Simulation summary

At the rVV10 level, monoclinic ordered W0.25Mo0.75O3 in Pm (under biaxial strain of +1.5% in the (001) plane, other dimensions fixed) shows a ⟨dNN⟩ of 1.788 Å, a distance from tungsten to the closest atom in its first coordination shell of 1.711 Å and a longest W–X distance (X = first-shell neighbor) of 2.178 Å.
At the r²SCAN level, RbZnF3 in Pm-3m (on the lattice of RbCdF3) shows a ⟨dNN⟩ of 2.391 Å and a mean distance d_avg of the 6 nearest atoms from the Zn site of 2.208 Å.
According to GGA-PBE, monoclinic HfTaC2 in P2/m (using the TiTaC2 cell parameters) has a ⟨dNN⟩ of 2.190 Å and a mean distance d_avg of the 6 nearest atoms from the Hf site of 2.224 Å.
According to LDA, trigonal Ga2AlAs3 in P3m1 (using the Ga2AlP3 cell parameters) has a ⟨dNN⟩ of 2.341 Å and a mean distance d_avg of the 4 nearest atoms from the As site of 2.343 Å.
According to GGA-PBEsol, an isolated sheet of VTe2 (using the MoTe2 cell parameters) has a ⟨dNN⟩ of 2.672 Å, a thickness between the outermost atoms of 3.521 Å and a mean distance d_avg of the 6 nearest atoms from the V site of 2.672 Å.
According to GGA-PBEsol, monoclinic PbPdCo2O4 in P2/m (+1.5% [010] uniaxial strain, lateral dimensions fixed) has a ⟨dNN⟩ of 1.973 Å, a distance from oxygen to the closest atom in its first coordination shell of 1.848 Å and a longest O–X distance (X = first-shell neighbor) of 2.180 Å.
According to r²SCAN, monoclinic IrPt7Si8 in Pm (under biaxial strain of +3% in the (100) plane, other dimensions fixed) has a ⟨dNN⟩ of 2.428 Å, a distance from platinum to the closest atom in its first coordination shell of 2.417 Å and a longest Pt–X distance (X = first-shell neighbor) of 3.064 Å.
At the PBE+D3(BJ) level, monoclinic ordered MoS0.75SeTe0.25 in Pm (+1% [010] uniaxial strain, lateral dimensions fixed) shows a ⟨dNN⟩ of 2.470 Å, a distance from selenium to the closest atom in its first coordination shell of 2.523 Å and a longest Se–X distance (X = first-shell neighbor) of 2.540 Å.
According to GGA-PBEsol, an isolated sheet of In6Se5S (biaxial strain ε∥ = +1.2%) has a ⟨dNN⟩ of 2.613 Å, a thickness between the outermost atoms of 5.325 Å, a distance from sulfur to the closest atom in its first coordination shell of 2.541 Å and a longest S–X distance (X = first-shell neighbor) of 2.541 Å.
According to GGA-PBEsol, alpha-Sn in Fd-3m (+1% biaxial strain in the (001) plane, other dimensions held) has a ⟨dNN⟩ of 2.843 Å, a distance from tin to the closest atom in its first coordination shell of 2.843 Å and a longest Sn–X distance (X = first-shell neighbor) of 2.843 Å.
According to GGA-PBE, GaBAs2 in P-4m2 (on the lattice of AlBAs2) has a ⟨dNN⟩ of 2.238 Å and a mean distance d_avg of the 4 nearest atoms from the Ga site of 2.422 Å.
According to GGA-PBEsol, trigonal Ti3Mo2CrN6 in P3m1 (using the Hf3Mo2CrN6 cell parameters) has a ⟨dNN⟩ of 2.171 Å and a mean distance d_avg of the 6 nearest atoms from the Ti site of 2.193 Å.
At the PBE+D3(BJ) level, InNbS2Se2 in Pm (+1.5% uniaxial strain along [001], other dimensions held) shows a ⟨dNN⟩ of 2.523 Å, a distance from selenium to the closest atom in its first coordination shell of 2.648 Å and a longest Se–X distance (X = first-shell neighbor) of 2.742 Å.
According to GGA-PBEsol, MgTiGeO5 in Amm2 (+2.4% biaxial strain in the (010) plane, other dimensions held) has a ⟨dNN⟩ of 1.907 Å, a distance from magnesium to the closest atom in its first coordination shell of 2.001 Å and a longest Mg–X distance (X = first-shell neighbor) of 2.312 Å.
According to PBE+D3(BJ), trigonal HfTeSe in P-3m1 (under +1.5% shear between [1-100] and [11-20]) has a ⟨dNN⟩ of 2.762 Å, a distance from selenium to the closest atom in its first coordination shell of 2.672 Å and a longest Se–X distance (X = first-shell neighbor) of 2.692 Å.
At the GGA-PBE level, mu-Nb7Co6 (under biaxial strain of +4.5% in the (0001) plane, other dimensions fixed) shows a ⟨dNN⟩ of 2.606 Å, a distance from cobalt to the closest atom in its first coordination shell of 2.527 Å and a longest Co–X distance (X = first-shell neighbor) of 3.130 Å.